Computed values

When Si2CSn [Fmm2] (+3% biaxial strain in the (010) plane) is calculated with HISS, the mean atomic volume is 19.0 Å³ per atom.

We ran PET-MAD-S 1.6 (machine-learned potential) on BaWF6 [P312] (remark: without LO-TO splitting) and found that its top zone-centre optical mode is 638 cm-1.

We ran GGA-PBEsol on MgCdTeS [Pm] and found that its lowest optical phonon frequency at Γ (imaginary shown as negative) is 24.57 cm-1.

When MoN2 [P63/mmc] (at 10 GPa) is calculated with HSE06 hybrid DFT, the calculated bandgap energy is 1.70 eV.

When NaCaAt3 [P63/mmc] (at 1 GPa) is calculated with r2SCAN meta-GGA, the a is 8.360 angstrom, the c lattice constant is 7.437 angstrom, the crystal density is 5.113 g/cc, the average distance from each atom to its closest neighbor is 3.362 angstrom, the minimum distance from At to its nearest neighbors is 3.157 angstrom and the longest At–neighbour distance in the first coordination sphere is 3.157 angstrom.

We ran MACE-MPA-0 (machine-learned potential) on CsGeSbBr6 [P312] (remark: without LO-TO splitting) and found that its top zone-centre optical mode is 195 cm-1.

We ran r2SCAN meta-GGA on Cd2Mn2SeTe3 [P3m1] (remark: not the ground state) and found that its magnetization M is 1.25 Bohr magnetons per atom.

We ran HSE06 hybrid DFT on TaHfRu6 [P4/mmm] and found that its calculated bandgap energy is 0.00 eV.

We ran r2SCAN meta-GGA on GaAlBi2 [R3m] and found that its electronic density of states near the Fermi level (within about 0.2 eV) is 0.026 states/eV per atom.

We ran GGA-PBEsol on BaPtAl6 [P4/mmm] (remark: without LO-TO splitting) and found that its top zone-centre optical mode is 381 cm-1.

When Sr4SSe3 [Pmmm] is calculated with r2SCAN meta-GGA (remark: without LO-TO splitting), the top zone-centre optical mode is 209 cm-1.

We ran r2SCAN meta-GGA on Li2SnGeTe4 [Fmm2] and found that its mean atomic volume is 31.8 Å³ per atom.